DFT results

(101) face of alpha-cristobalite SiO2 carrying 4.9 hydroxyls per square nanometre as single silanols, C atom (in a molecule with no bond to the surface; bonded to 3 H and Si; one of 2 alike) of intact adsorbed SiMe2(NMe2)2, coverage 0.61 per nm² by r2SCAN ΔSCF on r2SCAN+rVV10 geometries (remark: not checked against measurements) -> core-level C 1s binding-energy shift (relative to C bonded to 3 H and Si in gaseous SiMe2(NMe2)2) 0.46 eV, initial-state part of the C 1s shift (relative to C bonded to 3 H and Si in gaseous SiMe2(NMe2)2) 0.93 eV, final-state (screening) part of the C 1s shift (relative to C bonded to 3 H and Si in gaseous SiMe2(NMe2)2) -0.47 eV